Within RPBE//rev-vdW-DF2, Rh(cyclo[CCHCHCHCH])(C₂H₄)₂* dissociation to Rh(C₂H₄)₂* + cyclo[CCHCHCHCH]* over the Al/Rh-terminated (110) facet of RhAl (remark: this method puts whole depositions too far uphill) is found to have a reaction energy at infinite separation of the adsorbed species of -0.32 eV.
Within rev-vdW-DF2, the band of the torsion of CH3 bonded to C (mixed with the skeletal bend at N bonded to two C and Hf; 2 modes per cell) at the reacting site after the step O-H* + Hf(NEtMe)4 → O-Hf(NEtMe)3* + HNEtMe on Ge(100)-(2×1), with one OH and one H on each dimer, and every OH on the same side of the row (1.3 nm² cell) (remark: not checked against measurements; the product may have lower forms) is found to have an out-of-plane IR intensity per cell of 7.9 km/mol.